Simulation summary

According to GLLB-SC, SnSi5C6 in Pmm2, No. 25 has a computed smallest direct gap of 1.939 eV. According to DFT-PBEsol, Ca2Zn3O5 in R3m, No. 160 has a computed smallest direct gap of 1.272 eV. At the TPSSh level, Cu2HgSiSeS2Te in Cm, No. 8 (-1.5% uniaxial deformation along [100], cell otherwise fixed) shows a computed smallest direct gap of 1.012 eV. According to HSE03, CsSbTe2 in R3m, No. 160 has a computed smallest direct gap of 1.521 eV. According to AM05, Sr2Au2AsPO8 in Amm2, No. 38 has a computed smallest direct gap of 2.012 eV. According to DFT-r2SCAN, MgCu2SnSe4 in I-4, No. 82 (+3% shear deformation between [110] and [001]) has a computed smallest direct gap of 0.231 eV. According to r²SCAN-L, Ge6S5Te in C2/m, No. 12 (remark: doubtful: the gap is so narrow that the bands may be crossed or inverted) has a computed smallest direct gap of 0.107 eV. According to DFT-HSE06, ordered MgS0.8Te0.2 in I-4m2, No. 119 has a computed smallest direct gap of 2.859 eV. At the DFT-PBEsol level, CdAlAsS in R3m shows a computed smallest direct gap of 1.188 eV. At the revPBE0 level, CaMg2Sb2 in P-3m1, No. 164 (under uniaxial strain of +1.5% in the [11-20] direction) shows a computed smallest direct gap of 2.604 eV. At the DFT-HSE06 level, Cs2TeF4Cl2 in I4/mmm, No. 139 shows a computed smallest direct gap of 4.093 eV. At the r²SCAN+rVV10 level, W2SnS3Se3 in Cm, No. 8 ((001) in-plane biaxial strain of +0.8%) shows a computed smallest direct gap of 0.526 eV. At the HSE06+D3(BJ) level, InPbS3 in P-31m shows a computed smallest direct gap of 0.921 eV. At the optB88-vdW level, ZnGaAlSeTe3 in P1, No. 1 shows a computed smallest direct gap of 1.351 eV. According to HSE06+D3, InBrI2 in P-1, No. 2 has a computed smallest direct gap of 3.090 eV. At the SOGGA level, Sn2F3Cl in Cmcm shows a computed smallest direct gap of 3.001 eV. At the DFT-PBEsol level, LiSnBr3 in P21/m, No. 11 (+3.38% shear deformation between [100] and [010]) shows a computed smallest direct gap of 2.626 eV. At the r²SCAN+rVV10 level, RbBaAs in F-43m, No. 216 (cell parameters taken from RbBaP) shows a computed smallest direct gap of 1.320 eV. At the DFT-HSE06 level, ordered Mg0.2Zn0.8Se0.6Te0.4 in Cm, No. 8 ((001) in-plane biaxial strain of +2%) shows a computed smallest direct gap of 2.185 eV. At the DFT-HSE06 level, Al3As2Sb in I-4m2 (at 2 GPa) shows a computed smallest direct gap of 1.960 eV. According to DFT-HSE06, ZnN6 in C2, No. 5 ((001) in-plane biaxial strain of -0.8%) has a computed smallest direct gap of 4.958 eV. According to DFT-HSE06, CsO4Br in F-43m has a computed smallest direct gap of 5.722 eV. According to DFT-r2SCAN, lithium gallate in I41/amd, No. 141 has a computed smallest direct gap of 4.522 eV. Experiment gives LiGaO2 (Pna21) a band gap of 5.2 eV. According to TASK, ZrAuIn in F-43m, No. 216 (cell parameters taken from TiAuIn) has a computed smallest direct gap of 1.027 eV. According to RS-DDH, Cs3K2AuSb2 in R-3m, No. 166 (+2.4% (0001) biaxial strain, out-of-plane dimension fixed) has a computed smallest direct gap of 2.010 eV. At the M06-2X level, Th2N2Se in P-3m1 shows a computed smallest direct gap of 4.931 eV. At the DFT-r2SCAN level, RbMg4P2As in P4/mmm, No. 123 (under uniaxial strain of +2.4% in the [100] direction) shows a computed smallest direct gap of 1.824 eV. At the DFT-HSE06 level, LaTaO4 in I41/a (+1.2% biaxial strain in the (001) plane) shows a computed smallest direct gap of 6.477 eV, an energy relative to the unstrained cell of 3.142 meV/atom and a mean in-plane stress, positive in tension of 2.908 GPa. At the r²SCAN0 level, ordered In0.8Ga0.2Sb in I-4, No. 82 shows a computed smallest direct gap of 1.271 eV. As measured, In0.8Ga0.2Sb (alloy, F-43m) has a band gap of 0.23 eV (polycrystal, 300 K, electrical and optical). At the vdW-DF-C09 level, Hf2SnS3Se3 in P3m1, No. 156 shows a computed smallest direct gap of 1.250 eV. According to HSEsol, Hg4ZnS3Se2 in R3m (on the lattice of Cd4ZnS3Se2) has a computed smallest direct gap of 0.270 eV. At the DD-RSH-CAM level, zinc silicate phase III (+3% shear deformation between [001] and [010]) shows a computed smallest direct gap of 7.078 eV. Measurements on unstrained Zn2SiO4 (willemite, R-3) find a band gap of 5.4 eV.